formula  case  theory  remark  result
oxygen vacancy with 2 incorporated fluorine atoms near the interface of monoclinic HfO2(001) on amorphous SiO2  2.0 Å from interface 1 on the amorphous SiO2 side  DFT-r2SCAN  one site in one model; a nearby site is lower; a lower state of another sort isn't counted; not checked against measurements  binding energy (positive if bound) relative to 2 free F atoms (charge 0 before and after) 12.23 eV; binding energy (positive if bound) relative to 2 free F atoms (Fermi level at the CBM of monoclinic HfO2) 12.23 eV
an O vacancy with added 2 F near the interface of GeO2 on Ge(001)  0.4 Å into the amorphous GeO2 from interface 1  DFT-r2SCAN  one site in one model; not checked against measurements  binding energy (positive if bound) relative to 2 free F atoms (charge 0 before and after) 9.04 eV; binding energy (positive if bound) relative to 2 free F atoms (Fermi level at the VBM of Ge) 9.04 eV; binding energy (positive if bound) relative to 2 free F atoms (Fermi level at mid-gap of Ge) 9.04 eV; binding energy (positive if bound) relative to 2 free F atoms (Fermi level at the CBM of Ge) 9.04 eV
V_O–2F complex near the a-Al2O3/β-Ga2O3(-201) interface  1.1 Å from interface 1 on the β-Ga2O3 side  HISS  one site in one model; not checked against measurements  binding energy (positive if bound) relative to 2 free F atoms (charge 0 before and after) 7.59 eV; binding energy (positive if bound) relative to 2 free F atoms (Fermi level at the CBM of β-Ga2O3) 7.59 eV